We ran r2SCAN meta-GGA on interstitial H at the coincidence interface of C54 TiSi2(001) with bcc Ta(110) (most stable site, one solute atom per 1.18 nm², matched at 6:15 surface cells, rotated by 10.7°, Ta strained by 1.6% and 0.2%, with a the shortest axis and c the longest) (remark: an idealized interface, with no sites tried inside the Ta) and found that its shortest H-Ta distance from the solute is 1.92 Å, its Bader charge of the H solute is -0.71 e and its Voronoi volume of the H solute is 10.5 Å³.